First-principles data

Bi4Pt4Ba3(114) slab (No. 71) / r2SCAN meta-GGA / work function: 3.58 eV
AuLa3O(121) slab (No. 62) / r2SCAN meta-GGA / work function: 2.51 eV
RhNiGe(112) slab (No. 62), no spin / r2SCAN meta-GGA / work function: 4.83 eV
Al4NiY2Ge2(001) slab (No. 139), no spin / r2SCAN meta-GGA / work function: 2.74 eV
InRu4Hf3(01-15) slab (No. 166) / r2SCAN meta-GGA / work function: 3.86 eV
NaTl-type InLi(331) slab / DFT (PBEsol) / work function: 3.76 eV
YBa5O6(131) slab (No. 12) / r2SCAN meta-GGA / work function: 2.65 eV
Mo3Re2C (P4132), (210) surface / r2SCAN meta-GGA / work function: 4.20 eV
MoZn5 (Immm), (001) surface / r2SCAN meta-GGA / work function: 4.44 eV
Ir3Fe5(221) slab (No. 65) / r2SCAN meta-GGA / work function: 4.94 eV
W2Sc(331) slab (No. 227) / r2SCAN meta-GGA / work function: 3.57 eV
AuZnAl (Fddd), (100) surface / r2SCAN meta-GGA / work function: 4.49 eV
SnRhS(001) slab (No. 14) / r2SCAN+rVV10 / work function: 4.82 eV
Ga4ZnNi(211) slab (No. 140), no spin / RPBE / work function: 4.04 eV
tetrapalladium sulfide(100) slab (No. 114) / RPBE / work function: 4.96 eV
CuZrSiP(102) slab (No. 129) / r2SCAN meta-GGA / work function: 4.16 eV
Ga2Pt3La(20-21) slab (No. 191) / r2SCAN meta-GGA / work function: 3.91 eV
ordered Mg1.5Cd0.5Au3(010) slab (No. 11) / r2SCAN meta-GGA / work function: 4.40 eV
Ga3Ca7N2(110) slab (No. 65) / r2SCAN+rVV10 / work function: 2.99 eV
Al2Ag(321) slab (No. 140) / r2SCAN meta-GGA / work function: 4.18 eV
MgZrBi (P4/nmm), (001) surface / DFT (PBEsol) / work function: 3.81 eV
Be3Rh4Si(112) slab (No. 139) / r2SCAN meta-GGA / work function: 4.52 eV
W5Mo3 (P4/mmm), (104) surface / r2SCAN meta-GGA / work function: 4.71 eV
MgTh2Ge2(100) slab (No. 127) / r2SCAN meta-GGA / work function: 3.56 eV